Simulation summary

crystal  space group  system  theory  result
YHf2Al4  I4/mmm  -1.6% biaxial strain in the (001) plane  MACE-MPA-0 (machine-learned potential)  energy relative to the unstrained structure 6.560 meV per atom; average in-plane normal stress (+ tensile, − compressive) -3.415 GPa
Pb<sub>2</sub>SeBr<sub>2</sub>  #166  ε_[1-100] = -1.2%, uniaxial  rev-vdW-DF2  harmonic average of the effective mass of holes over crystal directions 0.511 m_0; energy relative to the unstrained structure 0.498 meV per atom; uniaxial stress (+ tensile, − compressive) -0.382 GPa